Simulation summary

Compound & Space group & System & Functional & Remark & Result \\
\hline
gas-phase conversion of TaCl$_{5}$ to Ta(SiCl$_{3}$)Cl$_{4}$ via silylation by Si$_{2}$Cl$_{6}$ with release of SiCl$_{4}$ & - & - & PW6B95-D3(BJ)//ωB97X-D3(BJ) & not checked against measurements & reaction enthalpy at 298 K 24.2 kJ/mol \\
O substituting for C in a stack of amorphous HfO$_{2}$ sandwiched between Ti$_{3}$AlC(001) electrodes & - & N = 7.2×10¹³ cm⁻², inside the electrode at 2.0 Å from interface 1, first shell of 6 Ti & LAK & one site in one model; not checked against measurements & formation energy at the electrode's Fermi level (against O2 molecules and graphite) -3.31 eV \\
cubic In$_{2}$O$_{3}$ & - & In-site Mo (MoIn), most stable geometry for each charge state & DD-r2SCAN & not checked against measurements & relaxation volume (charge +2, Fermi level at the valence band top) -2.3 Å³; relaxation volume (charge +2, Fermi level at the conduction band bottom) 9.1 Å³ \\
isolated O⁰–Zr⁰ atom pair & - & lowest-lying electronic state obtained & scalar-relativistic r2SCAN & - & energy of the next electron configuration found above the lowest (1.3 Å apart) 0.46 eV; energy of the next electron configuration found above the lowest (1.4 Å apart) 0.48 eV; energy of the next electron configuration found above the lowest (1.5 Å apart) 0.02 eV \\
second transition state in the aqueous cleavage of the Si-O bond of Si(CH2CH2CF3)(OH)2-OSiH3 (a cluster model of a low-k film or a silane's monolayer) by F⁻ & - & 3 further explicit waters, etchant at 1 mol/L, associative path; at this point: Si-O breaks & ωB97M-V/SMD//B3LYP-D4 & - & Si-O Wiberg bond order (bond to the leaving group) 0.22; intrinsic atomic orbital charge on the central Si 1.85 e; intrinsic atomic orbital charge on the leaving O -1.04 e \\
wurtzite AlN with Mg on 25% of the cation sites and Ta on 12.5% of the cation sites & - & stress-free, one quasi-random Al30Mg12Ta6N48 cell, lowest unconstrained path found for polarization reversal in 48 formula units & HSE06 on r2SCAN+rVV10 geometries & - & calculated band gap (at the transition state) 2.31 eV \\
α-quartz SiO$_{2}$ & P3$_{2}$21, no. 154 & defect pair of Si-site Mg and O-site N (MgSi–NO), charge +1, spin 1, about C1 symmetry, nucleus: Si with 4 O at 1.59 to 1.83 Å, 2.92 Å from the atom with the most spin & HSE06 & the isotropic part lacks core polarization & principal ²⁹Si hyperfine value (smallest in size) -12.4 MHz; principal ²⁹Si hyperfine value (middle in size) -13.1 MHz; principal ²⁹Si hyperfine value (largest in size) -18.4 MHz \\
amorphous In-Ga-Zn-O (In:Ga:Zn = 3:1:2) & - & In atom (bonded to 5 O at 2.08 to 2.23 Å), non-defective cell, melt-quench realization 4 & HSE06 on r2SCAN geometries & such values missed their lab check, which had only other elements; a learned potential made the glass; the sign means little, as η is near 1 & quadrupole coupling C_Q of ¹¹⁵In -153 MHz \\
W(110) (clean surface) & - & reaction benzaldehyde → C7H5O* + H* (by C-H scission), supercell area of 1.13 nm² & RPBE//r2SCAN+rVV10 & not checked against measurements & reaction energy (from the separated reactants to the adsorbed products, with the surface annealed) -2.46 eV \\
gas-phase ion-pair formation e⁻ + C6HF5 → C6HF4⁺ (SMILES Fc1[c]cc(F)c(F)c1F) + F⁻ + e⁻ & - & parent molecule: pentafluorobenzene & B2GP-PLYP-D3(BJ)//ωB97X-D3(BJ) & not checked against measurements & thermochemical threshold energy at 0 K 11.45 eV \\
Al_Ga-F complex near the a-Al$_{2}$O$_{3}$/a-InGaZnO$_{4}$ interface & - & in the amorphous InGaZnO$_{4}$, 0.4 Å away from interface 1 & TASK & one site in one model; the glass itself may hold the carrier; includes a wider rearrangement of the stack; the same calculation in HSE06 missed its lab check & transition level above valence band of amorphous InGaZnO4 (+2/-1) 0.75 eV; transition level above valence band of amorphous InGaZnO4 (+1/-1) 0.58 eV \\
surface reaction Ru(CH$_{3}$C(O)CHC(CH$_{2}$)O)_ads → Ru_ads + CH$_{3}$C(O)CHC(CH$_{2}$)O_ads on Ru(10$\bar{1}$1) & - & - & rev-vdW-DF2 & - & Ru-O distance in the transition state (breaking bond) 2.81 Å; magnitude of the transition state's imaginary frequency (rigid slab) 71 cm-1; net Bader charge on the adsorbate in the transition state -1.06 e; zero-point correction to the forward barrier -0.06 eV \\